r²SCAN gives TaNbAl₆ (P4/mmm) an average partial charge on tantalum by Bader partitioning of -1.22 e, an average partial charge on niobium by Bader partitioning of -0.61 e and an average partial charge on aluminum by Bader partitioning of 0.31 e.

r²SCAN predicts that YSc₃Hf₂N₆ (C2/m) has a density of states at the Fermi level of 0.18 per eV per atom.

r2SCAN with spin–orbit coupling predicts that RbGaPo2 (I4/mcm) has a VB spin splitting of 0.00 meV, a valence-band spin-splitting coefficient α of 0.00 eV Å, a conduction band spin-splitting energy of 0.00 meV and a conduction-band spin-splitting coefficient α of 0.00 eV Å.

r²SCAN predicts that Ti4SnPN2 (P-6m2) has a hyperbolic bandwidth of 0.00 eV and an avg. Im ε_inter for λ from 800 to 2500 nm of 34.

r²SCAN predicts that MnFe₃ (P-6m2) has a (ρλ)_max (worst transport axis) of 8.45 ×10⁻¹⁶ Ω m² and a degree of transport spin polarisation of 65 %.

r²SCAN predicts that CaAlTaO5 (P21/c) has an E_form of -3.3 eV atom⁻¹.

r²SCAN predicts that MgCoGa₂ (P2₁/c) has a volume per atom of 15 Å³/atom.

r2SCAN+rVV10 predicts that K₂MnS₃ (Cmcm) has a total magnetic moment per atom of 0.0 μB/atom.

r²SCAN gives AgZnAl (Imm2) a (ρλ)_max (worst transport axis) of 21.5 ×10⁻¹⁶ Ω m².

r²SCAN predicts that La₂CoC (Pmmn) has a theoretical energy band gap of 0.0 eV.

r²SCAN predicts that Gd₃WO₆Cl₃ (P6₃/m) has a nearest-neighbour W–O distance of 1.92 Å, a nearest-neighbour Gd–O distance of 2.33 Å and a nearest-neighbour Gd–Cl distance of 2.91 Å.

r²SCAN gives CeDyZn₂As₂O₂ (P4mm) a volume per atom of 18 Å³/atom.

r2SCAN+rVV10 gives Mg₂GeI₆ (P-31m) an in-plane electron effective mass m*_ab of 0.82 mₑ and an effective electron mass in the c direction of 0.63 mₑ.

r2SCAN+U gives Bi₂FeTiO₆ (P1) a second-order elastic constant C11 of 196 GPa, a second-order elastic constant C12 of 117 GPa, a second-order elastic constant C13 of 53.2 GPa, a second-order elastic constant C22 of 167 GPa, a second-order elastic constant C23 of 45.3 GPa and a second-order elastic constant C33 of 116 GPa.

r2SCAN+rVV10 shifted to the HSE06 gap gives C11H11N3O7 (P-1) a long-wavelength index of refraction of 1.69, an optical permittivity ε_opt of 2.86, a RI at 589 nm of 1.73, a long-wavelength refractive-index anisotropy of 0.340, a birefringence (λ = 589 nm) of 0.379 and a reciprocal dispersive power of 27.

r²SCAN gives Mo3Ru2N (P4132) a Mo 4d contribution to N(E_F) in states per eV per Mo atom of 1.00, a Ru 4d contribution to N(E_F) in states per eV per Ru atom of 1.12 and a N 2p contribution to N(E_F) in states per eV per N atom of 0.15.